| Formula | System | Functional | Remark | Energy of the activated complex relative to the free gas and the bare glass [eV] | Energy barrier relative to the most stable pre-reaction complex at the bond [eV] |
|---|---|---|---|---|---|
| a-SiO2 | reaction Si-O + H2O → Si-OH + H-O of one molecule with one Si-O bond, for one 1.61 Å Si–O bond chosen for its low-energy transition state, attacked Si coordinated by 4 O, leaving O by 2 Si, Si–O–Si angle 132° | r²SCAN on r²SCAN+rVV10 geometries | barely checked against measurements; a learned potential made the glass; probably about 0.2 eV too low, to judge by coupled cluster on molecules; a higher saddle may lie on the way | 0.56 | 0.81 |